DFT results

Si0.5Ge0.5(100)-(2×1):Cl with one Cl per dimer atom, N atom (bonded to 2 H and C, and to Si of the surface; donating 2 H bonds to Cl) of intact adsorbed aniline, coverage = 0.82/nm2; r2SCAN+rVV10 (remark: one random arrangement of the alloy); N-H bond distance 1.03 angstrom; N-C bond distance 1.46 angstrom; d(N–Si_surf) 1.99 angstrom; shortest H···acceptor distance for H-bonds donated to Cl 2.27 angstrom; vertical offset Δz from the highest non-H atom of the pre-adsorption surface 0.0 angstrom